rev-vdW-DF2 gives the reaction CH2CHCCH* → CH2CHCC* + H* on Mo(110) (remark: not checked against measurements) a reaction energy relative to isolated adsorbed species, without coadsorbate interactions of 0.00 eV.
CCSD(T)//ωB97X-D3(BJ) gives gaseous Al(allyl)Me2 (name: (allyl)dimethylaluminium) (remark: not checked against measurements) a vertical ionization energy of 8.69 eV and an adiabatic ionization potential of 7.85 eV.